First-principles data

formula	symmetry	method	result
K6O(PO4)Cl	F-43m	DFT (r2SCAN)	mean Bader charge (K) 0.83 e; mean Bader charge (P) 3.84 e; mean Bader charge (O) -1.58 e; mean Bader charge (Cl) -0.88 e
Sr3MgAl8	R3m	DFT (r2SCAN)	mean Bader charge (Sr) 1.20 e; mean Bader charge (Mg) 1.43 e; mean Bader charge (Al) -0.63 e
Sr2PtZn3Ga4	P-4m2	DFT (r2SCAN)	mean Bader charge (Sr) 1.38 e; mean Bader charge (Pt) -1.25 e; mean Bader charge (Zn) -0.25 e; mean Bader charge (Ga) -0.19 e
CoMnCr4S8	F-43m	DFT (r2SCAN)	mean Bader charge (Co) 0.95 e; mean Bader charge (Mn) 1.26 e; mean Bader charge (Cr) 1.42 e; mean Bader charge (S) -0.98 e
Sr2CuO2(CO3)	I4/m	r2SCAN+U	mean Bader charge (Sr) 1.63 e; mean Bader charge (Cu) 1.10 e; mean Bader charge (C) 2.36 e; mean Bader charge (O) -1.34 e
FeTc3O12	R3c	DFT (r2SCAN)	mean Bader charge (Fe) 1.99 e; mean Bader charge (Tc) 2.62 e; mean Bader charge (O) -0.82 e
Pd5Cu4Ag	P4/mmm	DFT (r2SCAN)	mean Bader charge (Pd) -0.23 e; mean Bader charge (Cu) 0.26 e; mean Bader charge (Ag) 0.11 e
La3Co13B2	P6/mmm	DFT (r2SCAN)	mean Bader charge (La) 1.37 e; mean Bader charge (Co) -0.24 e; mean Bader charge (B) -0.52 e
Sc3Rh3GeAs2	P-62m	DFT (r2SCAN)	mean Bader charge (Sc) 1.61 e; mean Bader charge (Rh) -0.78 e; mean Bader charge (Ge) -0.12 e; mean Bader charge (As) -1.18 e
Y4Pt9Al24	P-1	DFT (r2SCAN)	mean Bader charge (Y) 1.57 e; mean Bader charge (Pt) -4.63 e; mean Bader charge (Al) 1.50 e
BaMo6Te6	P-6	r2SCAN+rVV10	mean Bader charge (Ba) 1.37 e; mean Bader charge (Mo) 0.47 e; mean Bader charge (Te) -0.70 e
KTl2TaSe4	I-42m	r2SCAN+rVV10	mean Bader charge (K) 0.82 e; mean Bader charge (Tl) 0.54 e; mean Bader charge (Ta) 1.81 e; mean Bader charge (Se) -0.93 e
Ba2NdCu3O6	P4/mmm	r2SCAN+U	mean Bader charge (Ba) 1.54 e; mean Bader charge (Nd) 2.19 e; mean Bader charge (Cu) 0.85 e; mean Bader charge (O) -1.31 e
Zr2Ni3RhSi4	P-4m2	DFT (r2SCAN)	mean Bader charge (Zr) 1.70 e; mean Bader charge (Ni) -1.08 e; mean Bader charge (Rh) -1.39 e; mean Bader charge (Si) 0.31 e
C7H4IN	P21/c	r2SCAN+rVV10	mean Bader charge (C) 0.11 e; mean Bader charge (H) 0.10 e; mean Bader charge (N) -1.29 e; mean Bader charge (I) 0.12 e
cubic Laves phase GdFe2	-	DFT (r2SCAN)	mean Bader charge (Gd) 1.13 e; mean Bader charge (Fe) -0.57 e
PbCdZnF6	P-31c	DFT (r2SCAN)	mean Bader charge (Pb) 1.65 e; mean Bader charge (Cd) 1.50 e; mean Bader charge (Zn) 1.51 e; mean Bader charge (F) -0.78 e
RbNaMg2Br6	C2/c	r2SCAN+rVV10	mean Bader charge (Rb) 0.85 e; mean Bader charge (Na) 0.88 e; mean Bader charge (Mg) 1.69 e; mean Bader charge (Br) -0.85 e
Ti3Ni4Ga	P4/mmm	DFT (r2SCAN)	mean Bader charge (Ti) 1.37 e; mean Bader charge (Ni) -1.02 e; mean Bader charge (Ga) -0.03 e
Ti4Rh3	R-3	DFT (r2SCAN)	mean Bader charge (Ti) 1.20 e; mean Bader charge (Rh) -1.61 e
Ti8Au2C3N3	P-3m1	DFT (r2SCAN)	mean Bader charge (Ti) 1.69 e; mean Bader charge (Au) -1.15 e; mean Bader charge (C) -1.89 e; mean Bader charge (N) -1.86 e
Na2H2Se	C2/c	DFT (r2SCAN)	mean Bader charge (Na) 0.84 e; mean Bader charge (H) -0.05 e; mean Bader charge (Se) -1.58 e
Sc3ZrCo	C2/m	DFT (r2SCAN)	mean Bader charge (Sc) 1.11 e; mean Bader charge (Zr) -1.06 e; mean Bader charge (Co) -2.27 e
Ca2Au6In3	Cmmm	DFT (r2SCAN)	mean Bader charge (Ca) 1.44 e; mean Bader charge (Au) -0.77 e; mean Bader charge (In) 0.58 e